Relaxed structures from a DFT study of these cases:
- an O vacancy with 2 Al in place of 2 Hf beside it near the interface of amorphous HfO2 on amorphous In2O3
- an O vacancy near the interface of amorphous HfO2 on amorphous In2O3

They can include metastable forms and reference structures, such as a clean host or a free molecule. Learned potentials proposed many of the starting structures, and made any amorphous part.

A periodic cell (Al2Hf38In52O157, charge +1, net moment 1 μB), relaxed in r2SCAN:
249
Lattice="11 0 0 0 11 0 0 0 26.2338" pbc="T T T"
O 10.854 9.513 0.006
O 9.49 7.155 0.243
Hf 7.681 8.163 0.206
Hf 5.634 5.464 0.327
O 5.801 9.457 0.252
O 10.96 4.587 0.438
O 3.916 6.415 0.488
In 9.791 0.252 0.603
O 1.048 0.85 0.552
In 1.803 5.692 0.562
O 7.704 0.904 0.712
O 2.705 3.689 0.97
O 2.756 9.7 1.094
In 4.243 8.276 1.343
In 5.719 0.339 1.379
In 0.754 2.91 1.402
O 3.776 1.285 1.575
O 6.559 7.129 1.626
O 8.664 9.361 1.643
O 9.902 1.983 1.879
In 10.735 8.33 1.879
In 7.928 2.862 2.038
O 5.598 4.588 2.105
O 1.543 7.26 2.058
In 2.127 0.161 2.447
O 6.106 2.006 2.635
In 4.2 3.061 2.693
O 1.044 4.762 2.901
O 8.25 4.676 3.125
O 0.213 10.176 3.066
O 5.659 10.156 3.211
O 1.375 1.954 3.274
O 4.279 7.479 3.324
In 7.521 9.162 3.326
In 6.476 5.946 3.455
In 10.176 5.321 3.607
O 10.04 7.437 3.71
In 2.383 6.42 3.773
In 10.306 1.394 3.906
O 8.276 1.947 4.061
O 3.527 4.502 4.168
In 6.373 0.916 4.536
O 7.184 7.569 4.513
O 2.712 10.53 4.466
O 4.348 1.981 4.628
O 10.453 3.403 4.748
In 1.604 3.581 4.659
In 4.271 9.019 4.784
O 7.964 10.396 4.918
In 0.839 9.555 5.019
O 2.278 8.009 5.274
In 8.305 3.596 5.415
O 6.424 5.005 5.4
O 1.33 5.552 5.581
In 8.992 7.502 5.631
O 10.784 0.445 5.687
O 9.277 5.474 5.705
In 4.824 3.68 5.804
In 3.241 0.832 6.104
O 5.154 10.666 6.09
O 6.711 2.399 6.153
O 1.872 2.529 6.446
O 4.695 7.86 6.522
O 10.424 8.845 6.458
In 9.077 10.53 6.639
In 10.828 4.856 7.01
In 2.683 6.671 6.992
In 6.057 6.294 7.131
O 7.645 7.821 7.243
O 4.23 5.134 7.262
O 9.707 3.032 7.429
O 4.262 2.265 7.451
In 0.392 1.531 7.555
O 1.964 10.831 7.579
In 5.822 9.285 7.749
In 6.079 1.297 7.778
O 7.489 10.725 7.986
O 1.62 4.956 8.162
O 10.3 6.478 8.242
O 10.235 10.997 8.396
In 2.99 3.512 8.515
O 7.345 5.143 8.596
In 0.478 9.157 8.56
O 1.875 7.626 8.658
O 4.826 10.845 8.928
In 8.498 7.035 9.016
O 5.713 7.58 8.995
In 8.736 3.379 9.321
O 1.559 2.08 9.39
O 6.703 2.347 9.484
In 2.768 0.246 9.554
O 9.691 8.755 9.737
In 0.785 6.008 9.765
O 10.434 4.351 9.986
In 8.858 10.741 10.033
In 6.028 4.45 10.097
O 4.062 4.061 10.19
O 1.429 9.892 10.399
O 9.443 1.744 10.62
In 5.779 0.718 10.717
O 6.984 9.96 10.678
In 6.039 7.988 10.924
In 0.428 2.881 11.122
O 8.027 7.096 11.088
O 3.81 0.968 11.212
O 7.75 4.057 11.26
O 1.632 4.739 11.479
O 0.537 7.173 11.526
O 5.601 5.888 11.704
In 9.718 8.212 11.861
In 2.025 8.656 11.964
In 3.6 4.969 12.076
O 9.256 10.262 12.205
O 6.806 1.083 12.434
In 8.399 2.43 12.436
O 3.538 7.36 12.393
In 7.777 5.574 12.659
O 1.109 1.67 12.828
O 10.227 3.688 12.838
O 5.825 8.683 12.818
In 0.285 5.516 13.035
In 3.257 1.32 13.174
O 4.267 3.202 13.228
O 2.556 10.219 13.235
In 7.3 10.183 13.207
O 9.457 6.63 13.371
Al 5.007 7.135 13.54
In 10.97 10.906 13.461
O 10.978 8.856 13.63
O 9.44 1.54 14.039
O 7.217 3.492 14.14
O 6.48 6.144 14.137
O 3.99 5.674 14.188
O 1.425 4.189 14.307
Hf 0.155 2.67 14.655
Hf 5.272 4.061 14.774
In 3.773 9.563 14.786
O 4.324 0.552 14.93
O 8.116 8.725 14.854
O 7.276 0.318 15.021
O 0.699 6.565 14.977
O 5.148 8.073 15.133
Hf 10.098 7.784 15.166
O 0.583 0.631 15.303
Hf 8.024 2.19 15.582
Hf 2.392 5.52 15.585
O 9.636 3.646 15.663
O 3.528 3.762 15.972
Hf 6.812 7.118 15.968
O 2.198 9.207 16.04
O 8.828 6.417 16.118
O 5.886 2.57 16.25
Al 4.977 1.026 16.518
O 5.801 5.346 16.488
O 3.087 7.214 16.512
Hf 8.058 10.134 16.473
O 9.213 0.843 16.675
O 0.844 2.582 16.672
O 9.894 9.099 16.779
Hf 0.153 0.775 17.337
Hf 9.231 4.781 17.283
O 7.001 8.552 17.329
O 6.165 10.981 17.346
O 1.756 5.039 17.426
O 7.965 3.231 17.48
O 3.551 1.097 17.593
Hf 2.54 3.121 17.672
Hf 2.151 8.359 17.826
Hf 6.218 4.082 17.974
O 0.422 7.311 18.038
O 7.577 5.629 18.327
O 1.005 10.1 18.282
O 4.404 3.426 18.565
O 8.44 10.216 18.737
O 10.517 4.449 18.754
O 1.489 1.668 18.947
Hf 10.11 8.76 18.927
O 10.07 1.526 19.048
Hf 6.433 9.815 19.009
O 3.354 9.223 19.214
Hf 1.077 5.784 19.34
O 2.9 6.676 19.339
Hf 2.934 0.255 19.441
O 5.816 8.007 19.525
O 2.111 3.943 19.659
O 8.969 7.387 19.801
O 4.99 10.976 19.863
Hf 0.171 2.928 20.095
O 6.076 4.511 20.089
Hf 7.115 6.483 20.166
Hf 8.895 0.61 20.422
Hf 4.094 3.668 20.539
O 0.414 7.616 20.537
O 10.354 10.028 20.465
O 7.178 1.869 20.594
Hf 3.998 7.724 20.555
O 3.574 1.747 20.851
O 7.156 10.298 21.005
O 0.218 4.996 21.144
O 1.896 10.782 21.23
O 9.54 2.534 21.316
O 8.409 5.225 21.253
O 5.408 6.637 21.48
Hf 5.651 0.832 21.58
Hf 7.43 3.566 21.798
Hf 9.841 6.629 21.824
Hf 0.801 9.187 21.803
O 3.183 4.808 21.919
O 1.038 2.529 21.972
O 7.773 7.634 21.991
O 2.739 8.134 22.04
O 5.351 2.891 22.153
O 9.206 0.231 22.416
O 9.963 8.588 22.677
O 4.227 10.949 22.709
Hf 2.447 1.119 22.807
Hf 8.001 9.606 22.865
Hf 1.28 4.504 22.963
O 0.652 6.549 23.11
O 6.426 4.837 23.178
Hf 10.196 1.853 23.268
Hf 6.427 6.85 23.347
O 6.74 0.368 23.507
O 8.17 2.84 23.497
Hf 4.401 4.459 23.597
O 6.108 8.886 23.585
O 0.766 0.628 23.778
O 2.975 2.876 23.777
O 9.231 6.313 23.873
O 4.506 6.498 23.924
O 1.125 9.073 23.859
O 10.733 3.733 23.982
Hf 2.576 7.345 24.007
O 2.459 5.26 24.464
Hf 4.989 10.335 24.518
Hf 10.432 7.912 24.693
O 3.109 0.483 24.838
O 8.533 9.058 24.796
O 3.488 8.947 24.925
O 9.345 1.222 25.031
Hf 7.405 1.833 25.088
In 9.393 4.803 25.34
O 6.859 6.602 25.369
O 4.982 3.903 25.469
O 5.466 1.143 25.578
O 1.224 7.336 25.594
Hf 1.754 10.158 25.56
In 3.55 2.278 25.855
O 7.79 3.675 26.2

A periodic cell (Al2Hf38In52O157), relaxed in r2SCAN:
249
Lattice="11 0 0 0 11 0 0 0 26.2338" pbc="T T T"
O 10.8 9.486 0.011
O 9.478 7.13 0.227
Hf 7.676 8.144 0.184
Hf 5.715 5.379 0.325
O 5.795 9.435 0.257
O 0.009 4.569 0.392
In 1.848 5.686 0.454
O 3.987 6.346 0.479
In 9.773 0.262 0.599
O 0.998 0.779 0.637
O 7.661 0.943 0.733
O 2.709 3.67 0.996
O 2.769 9.608 1.14
In 4.294 8.206 1.349
In 5.697 0.3 1.41
In 0.747 2.908 1.436
O 3.753 1.246 1.604
O 6.596 7.074 1.615
O 8.635 9.362 1.62
O 9.87 1.999 1.899
In 10.717 8.279 1.871
O 1.518 7.163 2.022
In 7.88 2.844 2.07
O 5.614 4.529 2.122
In 2.108 0.109 2.466
O 6.081 1.95 2.689
In 4.191 3.022 2.714
O 0.986 4.681 2.92
O 0.215 10.089 3.072
O 8.218 4.645 3.159
O 5.649 10.095 3.221
O 1.345 1.905 3.298
O 4.311 7.398 3.336
In 7.53 9.124 3.319
In 6.425 5.93 3.477
In 10.146 5.29 3.639
In 2.373 6.359 3.734
O 9.99 7.404 3.696
In 10.279 1.393 3.927
O 8.248 1.926 4.104
O 3.51 4.469 4.167
O 7.152 7.553 4.524
O 2.716 10.483 4.476
In 6.357 0.863 4.593
O 4.331 1.953 4.662
In 1.593 3.537 4.666
O 10.432 3.378 4.827
In 4.287 8.966 4.803
O 7.975 10.361 4.907
In 0.841 9.515 5.023
O 2.288 7.956 5.226
In 8.248 3.578 5.441
O 6.388 4.98 5.428
O 1.289 5.525 5.549
In 8.961 7.484 5.646
O 10.782 0.415 5.679
O 9.227 5.454 5.703
In 4.798 3.639 5.836
In 3.244 0.784 6.119
O 5.145 10.622 6.098
O 6.675 2.368 6.214
O 1.877 2.47 6.423
O 10.41 8.819 6.452
O 4.682 7.845 6.583
In 9.082 10.523 6.634
In 2.652 6.622 6.942
In 10.791 4.779 6.965
In 6.016 6.258 7.183
O 4.191 5.107 7.251
O 7.613 7.783 7.259
O 9.659 2.975 7.448
In 0.392 1.515 7.544
O 4.237 2.244 7.516
O 1.943 10.79 7.56
In 5.832 9.255 7.83
In 6.059 1.301 7.883
O 7.488 10.744 7.946
O 1.59 4.87 8.112
O 10.243 6.382 8.206
O 10.233 10.997 8.407
In 0.504 9.161 8.549
In 3.014 3.517 8.601
O 7.33 5.072 8.636
O 1.822 7.569 8.569
O 4.801 10.812 8.938
In 8.476 6.978 9.019
O 5.764 7.505 9.082
In 8.71 3.343 9.341
O 1.558 2.058 9.372
In 2.778 0.232 9.529
O 6.676 2.301 9.64
In 0.766 5.955 9.685
O 9.679 8.735 9.664
O 10.417 4.285 9.985
In 8.818 10.703 10.014
O 4.109 4.338 10.157
In 6.087 4.486 10.239
O 1.512 9.831 10.355
O 6.896 9.925 10.43
O 9.36 1.699 10.677
In 5.779 0.619 10.853
In 6.155 8.043 10.991
O 3.834 1.187 11.083
In 0.387 2.811 11.107
O 8.064 7.044 11.106
O 7.779 4.1 11.362
O 1.648 4.63 11.391
O 0.559 7.093 11.404
In 9.757 8.202 11.753
O 5.754 5.924 11.987
In 2.047 8.65 12.015
In 3.554 5.052 12.07
O 3.599 7.278 12.234
O 9.01 10.17 12.169
In 8.265 2.393 12.449
O 6.728 0.907 12.685
O 1.04 1.671 12.787
O 10.189 3.697 12.854
In 0.327 5.456 12.894
In 7.845 5.586 12.892
O 5.808 8.709 12.933
In 3.259 1.408 13.045
O 2.755 10.276 13.129
O 4.289 3.301 13.155
O 0.229 8.941 13.21
O 9.57 6.721 13.378
Al 5.15 7.065 13.371
In 10.513 10.91 13.491
In 7.138 10.121 13.802
O 9.285 1.608 14.07
O 7.234 3.676 14.155
O 4.17 5.791 14.221
O 1.508 4.167 14.28
O 6.713 6.644 14.364
Hf 0.195 2.728 14.597
O 0.996 6.592 14.56
Hf 5.222 4.062 14.801
O 9.213 9.608 14.847
O 4.132 0.717 14.935
Hf 10.524 7.925 14.937
O 0.657 0.637 15.127
In 2.426 10.427 15.137
O 6.971 0.568 15.645
O 9.718 3.846 15.646
Hf 2.512 5.664 15.554
Hf 8.064 2.387 15.697
O 1.071 8.864 15.75
O 6.863 8.999 15.752
O 3.545 3.886 15.91
O 9.141 6.728 16.167
O 5.955 2.724 16.328
Hf 7.138 7.128 16.338
Al 5.162 0.989 16.382
O 5.851 5.43 16.404
O 3.264 7.397 16.379
O 9.403 1.129 16.559
O 0.916 2.588 16.587
Hf 8.413 10.3 16.668
Hf 9.396 4.908 17.293
O 2.127 10.544 17.251
Hf 0.287 0.78 17.377
O 3.808 1.612 17.439
O 1.754 5.186 17.353
O 8.078 3.406 17.529
Hf 2.045 8.394 17.483
O 10.323 9.906 17.478
Hf 2.566 3.212 17.619
O 5.178 10.665 17.722
Hf 6.231 4.22 17.912
O 0.388 7.32 18.006
O 8.05 8.647 17.965
O 7.586 5.825 18.169
O 4.345 3.954 18.491
O 7.861 0.107 18.561
O 10.598 4.431 18.758
Hf 3.359 0.244 18.913
O 1.657 1.551 18.882
Hf 9.975 8.51 18.965
Hf 6.421 9.757 19.02
O 10.216 1.488 19.06
O 5.799 7.833 19.107
O 2.727 9.254 19.217
Hf 1.187 5.832 19.372
O 2.951 6.705 19.384
O 2.116 3.899 19.631
O 8.966 7.133 19.958
Hf 0.257 2.896 20.107
O 6.144 4.526 20.091
Hf 7.043 6.479 20.206
Hf 8.844 0.699 20.342
O 4.081 1.659 20.319
O 10.221 9.943 20.285
O 4.794 10.177 20.289
Hf 3.976 8.045 20.415
Hf 4.146 3.675 20.465
O 0.369 7.535 20.511
O 7.106 1.847 20.682
O 7.203 10.251 20.953
O 0.256 4.948 21.158
O 9.54 2.53 21.277
O 8.376 5.162 21.302
O 5.368 6.9 21.394
O 1.724 10.884 21.415
Hf 5.601 0.722 21.567
Hf 0.792 9.197 21.722
Hf 7.353 3.558 21.828
Hf 9.837 6.539 21.83
O 3.159 4.696 21.909
O 1.067 2.509 21.994
O 7.734 7.615 22.012
O 2.701 8.169 21.969
O 5.256 2.883 22.185
O 9.22 0.209 22.358
O 9.953 8.562 22.63
O 4.15 0.13 22.807
Hf 8.021 9.599 22.829
Hf 2.268 1.058 22.963
Hf 1.271 4.467 22.984
O 6.338 4.9 23.094
O 0.667 6.539 23.109
Hf 10.101 1.848 23.281
Hf 6.304 6.919 23.32
O 6.709 0.398 23.482
O 8.123 2.867 23.528
Hf 4.356 4.414 23.577
O 6.074 8.949 23.556
O 4.412 6.49 23.815
O 1.097 9.128 23.801
O 2.899 2.865 23.853
O 9.264 6.304 23.897
Hf 2.542 7.364 23.911
O 0.636 0.715 23.994
O 10.682 3.73 23.957
O 2.43 5.271 24.486
Hf 4.939 10.35 24.527
Hf 10.421 7.921 24.648
O 8.521 9.041 24.766
O 3.482 8.924 24.883
O 3.027 0.426 24.96
O 9.235 1.204 25.031
Hf 7.326 1.852 25.099
O 6.799 6.625 25.326
O 5.006 3.856 25.443
In 9.394 4.813 25.362
O 5.422 1.115 25.605
O 1.254 7.434 25.574
Hf 1.73 10.037 25.632
In 3.52 2.256 25.88
O 7.734 3.74 26.227

A periodic cell (Al2Hf38In52O157, charge +2), relaxed in r2SCAN:
249
Lattice="11 0 0 0 11 0 0 0 26.2338" pbc="T T T"
O 10.85 9.5 -0.001
O 9.485 7.138 0.228
Hf 7.679 8.152 0.212
O 5.798 9.451 0.245
Hf 5.611 5.473 0.33
O 10.962 4.576 0.432
O 1.045 0.841 0.547
O 3.897 6.427 0.476
In 9.795 0.246 0.604
In 1.791 5.69 0.585
O 7.707 0.891 0.712
O 2.706 3.686 0.962
O 2.755 9.704 1.085
In 5.72 0.334 1.379
In 0.756 2.9 1.397
In 4.237 8.279 1.356
O 3.778 1.282 1.572
O 6.543 7.121 1.617
O 8.663 9.345 1.647
O 9.903 1.975 1.881
In 10.736 8.335 1.887
In 7.931 2.852 2.039
O 5.582 4.59 2.102
O 1.546 7.272 2.062
In 2.131 0.156 2.451
O 6.106 2.003 2.635
In 4.199 3.055 2.699
O 1.043 4.77 2.895
O 8.245 4.67 3.119
O 0.214 10.179 3.072
O 5.661 10.159 3.219
O 1.379 1.954 3.27
O 4.276 7.483 3.335
In 7.524 9.171 3.34
In 6.477 5.939 3.452
In 10.17 5.323 3.604
O 10.039 7.44 3.712
In 2.379 6.423 3.778
In 10.31 1.394 3.911
O 8.275 1.939 4.067
O 3.523 4.497 4.173
In 6.369 0.919 4.547
O 7.18 7.564 4.507
O 2.712 10.531 4.48
O 4.355 1.976 4.642
O 10.45 3.406 4.749
In 1.6 3.583 4.658
In 4.269 9.018 4.804
In 0.835 9.557 5.029
O 7.948 10.392 4.951
O 2.279 8.011 5.28
In 8.3 3.592 5.414
O 6.415 5.001 5.403
O 1.318 5.555 5.579
In 8.987 7.509 5.636
O 10.783 0.45 5.697
O 9.259 5.478 5.691
In 4.814 3.679 5.817
In 3.24 0.834 6.12
O 5.154 10.668 6.12
O 6.711 2.396 6.17
O 1.877 2.526 6.44
O 10.417 8.851 6.468
O 4.684 7.867 6.565
In 9.077 10.538 6.659
In 10.806 4.871 6.998
In 2.665 6.669 6.991
In 6.05 6.298 7.12
O 7.619 7.84 7.227
O 4.22 5.143 7.268
O 9.696 3.046 7.437
O 4.255 2.274 7.482
In 0.395 1.551 7.557
O 1.968 10.836 7.608
In 6.077 1.31 7.805
In 5.82 9.292 7.769
O 7.502 10.742 8.047
O 1.593 4.944 8.162
O 10.229 6.462 8.253
O 10.247 0.02 8.408
In 2.995 3.533 8.545
O 7.322 5.171 8.62
O 1.837 7.619 8.642
In 0.483 9.182 8.582
In 8.435 7.083 9.032
O 4.843 10.847 8.973
O 5.802 7.614 9.069
In 8.713 3.418 9.315
O 1.558 2.096 9.4
O 6.675 2.4 9.506
In 2.76 0.238 9.582
In 0.747 6.016 9.743
O 9.66 8.781 9.721
O 10.399 4.371 10.03
In 8.844 10.777 10.02
In 6.02 4.519 10.136
O 4.052 4.22 10.196
O 1.442 9.871 10.443
O 9.405 1.783 10.622
In 5.762 0.78 10.746
O 6.981 10.008 10.808
In 6.01 8.076 11.011
In 0.41 2.881 11.113
O 7.99 7.167 11.134
O 3.789 1.053 11.2
O 7.716 4.127 11.297
O 1.614 4.733 11.48
O 0.514 7.162 11.499
In 9.729 8.246 11.834
O 5.579 6.009 11.862
In 3.56 5.012 12.111
In 1.959 8.654 12.083
O 9.311 10.303 12.167
In 8.386 2.483 12.445
O 6.794 1.151 12.457
O 3.469 7.35 12.579
In 7.789 5.638 12.689
O 1.08 1.673 12.828
O 10.207 3.698 12.857
O 5.719 8.782 12.942
In 0.268 5.527 13.001
In 3.222 1.325 13.178
O 4.237 3.2 13.195
In 7.36 10.257 13.181
O 2.654 10.236 13.253
O 9.481 6.674 13.362
In 10.932 10.926 13.457
Al 5.07 7.035 13.599
O 0.107 8.867 13.57
O 9.417 1.544 14.044
O 7.181 3.45 14.181
O 1.416 4.182 14.278
O 4.034 5.608 14.251
O 6.581 6.135 14.25
In 4.107 9.541 14.544
Hf 0.133 2.667 14.647
O 8.337 8.935 14.707
Hf 5.231 3.945 14.79
O 4.345 0.555 14.926
O 7.231 0.349 15.04
O 0.711 6.56 14.954
Hf 10.105 7.817 15.12
O 5.224 7.955 15.238
O 0.58 0.638 15.298
Hf 2.368 5.454 15.523
Hf 8.01 2.179 15.602
O 9.628 3.669 15.654
O 3.462 3.637 15.921
O 2.557 8.693 15.893
O 8.852 6.448 16.097
Hf 6.77 6.924 16.169
O 5.882 2.532 16.314
O 3.011 7.359 16.363
Hf 8.084 10.122 16.43
Al 4.97 0.982 16.53
O 5.613 5.251 16.52
O 9.214 0.838 16.672
O 0.812 2.607 16.674
O 9.933 9.091 16.778
Hf 0.153 0.797 17.331
Hf 9.236 4.796 17.251
O 7.09 8.533 17.302
O 6.148 10.919 17.331
O 1.85 5.081 17.405
O 7.98 3.256 17.498
O 3.541 1.081 17.591
Hf 2.533 3.103 17.667
Hf 2.158 8.383 17.892
Hf 6.194 4.03 17.984
O 0.457 7.334 18.04
O 1.132 10.127 18.144
O 7.454 5.722 18.17
O 4.385 3.39 18.571
O 10.534 4.485 18.715
O 8.452 10.216 18.723
O 1.486 1.672 18.948
Hf 10.068 8.723 18.908
O 10.07 1.54 19.037
Hf 6.453 9.794 18.989
Hf 1.083 5.782 19.344
O 2.893 6.731 19.284
O 3.352 9.231 19.262
Hf 2.95 0.268 19.446
O 5.794 7.987 19.473
O 2.108 3.956 19.648
O 8.937 7.357 19.74
O 5.011 10.976 19.844
Hf 0.17 2.936 20.098
O 6.092 4.503 20.058
Hf 7.092 6.468 20.147
Hf 8.904 0.6 20.404
O 10.395 10.012 20.398
Hf 4.097 3.651 20.544
O 0.396 7.584 20.53
O 7.19 1.855 20.576
Hf 4.002 7.713 20.568
O 3.565 1.739 20.853
O 7.169 10.28 20.987
O 0.216 4.978 21.133
O 8.412 5.205 21.195
O 1.89 10.77 21.225
O 9.54 2.53 21.311
O 5.419 6.63 21.459
Hf 5.668 0.813 21.575
Hf 7.448 3.546 21.788
Hf 9.834 6.603 21.828
Hf 0.799 9.17 21.795
O 3.192 4.815 21.897
O 1.039 2.517 21.959
O 7.774 7.61 21.959
O 2.721 8.109 22.032
O 5.364 2.879 22.129
O 9.233 0.205 22.385
O 9.958 8.573 22.655
O 4.231 10.939 22.696
Hf 2.451 1.108 22.804
Hf 8.003 9.596 22.853
Hf 1.284 4.488 22.965
O 6.434 4.83 23.147
O 0.634 6.525 23.111
Hf 10.196 1.837 23.266
Hf 6.449 6.838 23.353
O 6.75 0.352 23.487
O 8.173 2.821 23.488
Hf 4.407 4.458 23.59
O 6.105 8.874 23.557
O 0.773 0.623 23.782
O 2.978 2.875 23.755
O 9.205 6.295 23.853
O 4.517 6.495 23.907
O 1.116 9.061 23.852
O 10.732 3.721 23.973
Hf 2.575 7.335 24.014
O 2.472 5.252 24.446
Hf 4.992 10.322 24.511
Hf 10.427 7.9 24.688
O 3.116 0.482 24.83
O 8.523 9.031 24.781
O 3.482 8.945 24.91
O 9.343 1.192 25.017
Hf 7.411 1.825 25.092
In 9.394 4.8 25.343
O 6.857 6.589 25.369
O 4.988 3.903 25.457
O 5.474 1.133 25.566
O 1.216 7.313 25.587
Hf 1.75 10.162 25.552
In 3.559 2.276 25.851
O 7.806 3.65 26.192

A periodic cell (Al2Hf38In52O157), relaxed in r2SCAN:
249
Lattice="11 0 0 0 11 0 0 0 26.2338" pbc="T T T"
Hf 5.368 5.598 0.124
Hf 7.705 8.262 0.192
O 5.85 9.58 0.199
O 9.505 7.249 0.263
O 1.076 0.899 0.52
O 10.874 4.621 0.478
O 3.724 6.635 0.469
In 9.79 0.26 0.575
O 7.71 0.939 0.694
In 1.669 5.776 0.785
O 2.668 3.774 0.915
O 2.792 9.776 1.098
In 5.711 0.451 1.325
In 0.749 2.912 1.325
In 4.337 8.417 1.422
O 3.769 1.387 1.521
O 8.681 9.454 1.643
O 9.912 1.995 1.834
O 6.485 7.507 1.753
In 10.677 8.432 1.899
In 7.953 2.901 1.958
O 5.475 4.793 1.951
O 1.463 7.402 2.179
In 2.146 0.221 2.437
O 6.093 2.146 2.576
In 4.193 3.17 2.627
O 1.05 4.873 2.88
O 8.19 4.725 3.074
O 5.592 10.238 3.142
O 0.193 10.275 3.081
O 1.372 2.02 3.232
In 7.411 9.145 3.261
In 6.404 6.02 3.379
O 4.228 7.528 3.378
In 10.133 5.366 3.544
O 9.931 7.465 3.673
In 2.35 6.506 3.84
In 10.294 1.406 3.86
O 8.264 1.981 3.993
O 3.505 4.543 4.148
In 6.356 0.962 4.472
O 7.103 7.594 4.537
O 2.683 10.576 4.462
O 4.338 2.009 4.572
In 1.58 3.622 4.634
O 10.428 3.449 4.657
In 4.234 9.065 4.828
O 7.921 10.416 4.844
In 0.812 9.621 5.037
In 8.264 3.654 5.319
O 6.388 5.035 5.33
O 2.234 8.075 5.344
O 1.337 5.573 5.601
In 8.934 7.527 5.595
O 10.741 0.492 5.677
O 9.27 5.497 5.687
In 4.809 3.706 5.76
In 3.232 0.871 6.089
O 6.716 2.423 6.104
O 5.126 10.683 6.074
O 1.844 2.557 6.433
O 10.373 8.864 6.427
O 4.656 7.879 6.54
In 9.029 10.547 6.588
In 10.82 4.893 7.013
In 2.688 6.708 7.034
In 6.044 6.311 7.094
O 7.621 7.827 7.238
O 4.228 5.142 7.262
O 4.267 2.302 7.384
O 9.761 3.053 7.44
In 0.372 1.524 7.556
O 1.934 10.848 7.573
In 6.073 1.319 7.732
In 5.793 9.302 7.79
O 7.45 10.728 7.932
O 1.631 4.991 8.182
O 10.293 6.476 8.276
O 10.186 10.989 8.378
In 2.969 3.505 8.473
O 7.337 5.111 8.527
In 0.437 9.173 8.581
O 1.85 7.66 8.683
O 4.769 10.922 8.887
In 8.461 7.027 8.999
O 5.656 7.563 8.967
In 8.785 3.37 9.33
O 1.571 2.059 9.394
O 6.74 2.295 9.454
In 2.74 0.229 9.583
O 9.671 8.747 9.741
In 0.793 6.026 9.799
O 10.473 4.346 10.027
In 6.032 4.358 9.999
In 8.797 10.721 10.031
O 4.105 3.734 10.186
O 1.4 9.897 10.456
O 9.461 1.717 10.615
O 6.88 9.924 10.56
In 5.74 0.703 10.708
In 5.864 7.946 10.92
O 7.964 7.079 11.017
In 0.459 2.835 11.135
O 7.77 4.027 11.222
O 3.793 0.632 11.371
O 1.678 4.723 11.473
O 5.553 5.708 11.582
O 0.586 7.192 11.587
In 9.681 8.171 11.849
In 2.101 8.698 12.017
In 3.653 4.702 12.06
O 3.849 7.647 12.131
O 9.207 10.222 12.177
O 6.832 1.04 12.392
In 8.403 2.423 12.435
In 7.653 5.606 12.567
O 1.148 1.589 12.84
O 10.274 3.614 12.826
O 6.198 8.437 12.856
In 0.24 5.475 13.008
In 7.29 10.158 13.223
In 3.264 1.104 13.322
O 4.265 3.066 13.311
O 9.374 6.581 13.308
Al 4.976 7.193 13.539
In 10.921 10.876 13.484
O 2.455 10.022 13.597
O 10.847 8.843 13.689
O 9.456 1.496 14.025
O 3.863 5.744 14.035
O 7.211 3.431 14.128
O 6.353 6.017 14.118
O 1.426 4.184 14.314
Hf 0.182 2.644 14.647
Hf 5.264 4.087 14.778
O 0.548 6.472 14.922
O 8.065 8.67 14.916
O 7.284 0.28 15.022
O 4.314 0.417 15.043
O 5.111 8.051 15.129
Hf 10.002 7.735 15.167
O 0.632 0.6 15.312
In 3.567 9.455 15.35
Hf 2.323 5.62 15.534
Hf 8.018 2.162 15.573
O 9.64 3.602 15.636
O 3.531 3.888 15.947
Hf 6.78 7.132 15.914
O 8.765 6.347 16.105
O 2.648 7.61 16.143
O 5.878 2.578 16.231
O 5.815 5.364 16.506
Hf 8.057 10.119 16.511
O 9.244 0.795 16.649
Al 5.024 0.996 16.567
O 0.854 2.583 16.661
O 9.875 9.034 16.784
Hf 0.182 0.758 17.329
Hf 9.242 4.735 17.264
O 6.931 8.506 17.34
O 6.302 0.059 17.407
O 1.757 5.111 17.378
O 7.979 3.194 17.458
O 3.686 9.73 17.489
O 3.647 1.33 17.636
Hf 2.563 3.154 17.624
Hf 6.248 4.096 17.976
Hf 2.334 8.321 18.001
O 0.471 7.316 18.074
O 1.09 10.03 18.139
O 7.627 5.571 18.377
O 4.382 3.651 18.526
O 10.536 4.411 18.735
O 8.431 10.131 18.736
O 1.498 1.591 18.908
Hf 10.136 8.699 18.902
O 10.069 1.486 19.012
Hf 6.38 9.72 18.987
Hf 2.955 0.112 19.266
Hf 1.069 5.757 19.313
O 2.953 6.607 19.252
O 2.096 3.895 19.615
O 5.702 7.918 19.597
O 8.988 7.344 19.785
O 4.945 10.854 19.811
O 2.974 9.062 19.861
Hf 0.199 2.873 20.06
O 6.103 4.488 20.112
Hf 7.129 6.463 20.198
Hf 8.901 0.547 20.365
O 10.427 9.976 20.405
O 7.185 1.815 20.544
Hf 4.09 3.62 20.486
O 0.45 7.523 20.585
Hf 3.961 7.481 20.727
O 3.63 1.691 20.76
O 7.136 10.247 20.968
O 0.246 4.968 21.132
O 9.552 2.506 21.266
O 8.415 5.214 21.288
O 1.842 10.846 21.252
Hf 5.626 0.787 21.496
O 5.522 6.575 21.669
Hf 7.457 3.515 21.756
O 3.265 4.902 21.798
Hf 9.865 6.63 21.821
Hf 0.926 9.139 21.769
O 1.047 2.519 21.952
O 7.835 7.656 21.963
O 5.374 2.869 22.113
O 2.75 7.894 22.25
O 9.237 0.202 22.351
O 10.039 8.594 22.662
O 4.245 10.905 22.669
Hf 2.471 1.104 22.756
Hf 8.023 9.599 22.835
Hf 1.286 4.504 22.942
Hf 10.223 1.819 23.223
O 6.526 4.75 23.248
O 0.468 6.441 23.24
O 6.758 0.33 23.446
O 8.231 2.78 23.438
Hf 6.684 6.761 23.441
Hf 4.462 4.471 23.493
O 3.006 2.91 23.67
O 6.192 8.806 23.657
O 0.812 0.63 23.804
O 9.009 6.355 23.878
O 1.185 9.031 23.885
O 10.76 3.703 23.981
O 4.723 6.409 24.211
Hf 2.682 7.325 24.222
O 2.551 5.264 24.335
Hf 5.058 10.342 24.484
Hf 10.459 7.925 24.689
O 3.159 0.521 24.794
O 8.587 9.103 24.781
O 9.363 1.154 24.975
Hf 7.441 1.823 25.039
O 3.549 8.998 24.973
In 9.388 4.795 25.272
O 4.941 3.91 25.418
O 5.493 1.193 25.507
O 6.926 6.589 25.547
Hf 1.787 10.225 25.526
O 1.196 7.274 25.638
In 3.534 2.331 25.787
O 7.874 3.596 26.117
O 10.906 9.549 26.223
